Computed values

Within a search for hops corrected in HSE06 (with a learned potential, which alone relaxed some or all structures), VCs4Cl6 (space group #167) is found to have an E_m(V_Cl) along the lowest-barrier path (HSE06) of 0.431 eV.